Calculated properties

| Compound | Symmetry | Theory | vt (polycrystal) [km/s] | Debye temperature ΘD from the average sound velocity [K] |
|---|---|---|---|---|
| GaAl2P3 | Cc | DFT (r2SCAN) | 4.288 | 518.7 |
| HfNb3Pt4Ge4 | Pm, no. 6 | MACE-MPA-0 (machine-learned potential) | 2.354 | 311.1 |
| CuAuInAlTe4 | I-4 | DFT (PBEsol) | 1.748 | 189.0 |
| Ni3AlAg2Cu9 | Cm, no. 8 | EAM (force field) | 1.784 | 255.7 |
| Sr5CaSe6 | P-62m | MACE-MPA-0 (machine-learned potential) | 2.382 | 251.3 |
| Co8Ga | I4/mmm, no. 139 | DFT (PBEsol) | 3.286 | 496.9 |
| Ta3NbNi8Cu4 | Fmm2, no. 42 | PET-OMat-S (machine-learned potential) | 2.527 | 362.8 |
| Cs4CuAg3O4 | Fmm2, no. 42 | MACE-MPA-0 (machine-learned potential) | 1.215 | 134.7 |
| Cd8Se3STe4 | Pm, no. 6 | Stillinger-Weber (force field) | 2.074 | 220.6 |
| Ti4Co3IrAs4 | P-43m | DFT (PBEsol) | 3.286 | 443.9 |
| MgCoNi2N | P4/mmm, no. 123 | DFT (PBEsol) | 3.623 | 548.4 |
| K2Rb3AuO2Te | Pmm2, no. 25 | MACE-MPA-0 (machine-learned potential) | 1.702 | 176.3 |
| Y4BSeS2 | Cmmm, no. 65 | PET-OMat-S (machine-learned potential) | 3.380 | 400.0 |
| Sc6As2Se3S | C2, no. 5 | DFT (r2SCAN) | 3.412 | 415.2 |
| TiRe3Pd10Cu2 | Pmmm, no. 47 | SevenNet-l3i5 (machine-learned potential) | 2.019 | 275.6 |
| BaVNiAsP | C2221 | PET-OMat-S (machine-learned potential) | 2.334 | 283.4 |